Ba3BPO7 (space group P63mc) by DFT (PBE) -> conduction-band effective mass 0.60 m0